DFT results

Formula  System  Theory  Remark  Vertical charge transition level above the Si0.75Ge0.25 VBM (charge +1 → 0) [eV]  Reorganization energy in the final charge state, q = +1 → 0 [eV]  1D configuration coordinate offset ΔQ, charge states +1/0 [amu^½ Å]
a Ge dangling bond (backed by three Si) near the interface of SiO2 on relaxed Si0.75Ge0.25(001)  0.6 Å into the Si0.75Ge0.25 from interface 2  DFT-HSE06  one site in one model; one charge is only metastable; this method failed its lab check on Si and SiC  0.56  0.90  8.0